DFT results

Calculations on the aqueous equilibrium [Cu(CN)3]²⁻ + CN⁻ ⇌ [Cu(CN)4]³⁻ (ligand, in any protonation state: cyanide) with LC-ωPBE-D3(BJ)/SMD//B3LYP-D4 with no outer waters (remark: the same calculation in ωB97M-V/SMD missed its lab check; the method's mean absolute error on like measurements is 8.8 log units) yield a log K for binding at 25 °C of 1.7.